DFT results

compound  system  method  remark  log10 of the uptake rate on Mo(110) over that on Si3N4 (250 °C)  log10 of the uptake rate on Mo(110) over that on Si3N4 (400 °C)
bare Mo(110) versus amorphous Si3N4 with 4.3 NH2 and 4.3 NH per nm²  initial uptake of MoCl5 after the inhibitor (dimethylamino)trimethylsilane (100 Pa; a layer with a one-molecule gap in each cell wherever it stays), precursor pressure of 10 Pa  transition-state theory on rev-vdW-DF2//r2SCAN+rVV10 (no better than guessing on published processes)  this method missed its lab check on sticking probabilities; first steps on ideal surfaces, not a film's selectivity; one patch of a glass that a learned potential made; the slab has a lower form; this approach missed its lab check on selectivity; uptake on Mo(110) may be too high; uptake on Si3N4 may be too high  0.0  0.5